| Crystal | Symmetry | System | Method | Theoretical electronic band gap [eV] |
|---|---|---|---|---|
| K₂PdTe₂ | Immm, no. 71 | - | WC | 0.41 |
| LuScAs2O8 | I-4m2 | - | DFT (LDA) | 3.73 |
| InPSi | R3m, no. 160 | - | WC | 0.77 |
| SnGeO4 | Pmmm | +4.5% uniaxial strain along [100], other dimensions held | DFT-HSE06 | 2.08 |
| Ca₂MgY | P4mm, no. 99 | - | HISS+SOC | 0.00 |
| ordered BaPdSi₁.₅Ge₁.₅ | C2, no. 5 | - | vdW-DF2 | 0.00 |
| BaCuGa | P-6m2, no. 187 | - | DFT-HSE06 | 0.00 |
| Cd₂MgS₂Te | P3m1, no. 156 | biaxial ε_∥ = +3%, (0001) plane | TASK | 1.74 |
| Nb₂O₈SrTi | C2/m, no. 12 | - | DFT-r2SCAN | 3.27 |
| La₂MgY | P4/mmm, no. 123 | - | DFT-HSE06 | 0.00 |
| scheelite-type BaWO4 | I41/a | -3% biaxial strain in the (001) plane, other dimensions held | DFT-PBEsol | 4.72 |
| ordered Mg₀.₄Zn₀.₆Se₀.₈Te₀.₂ | R3m, no. 160 | - | r²SCANh | 1.66 |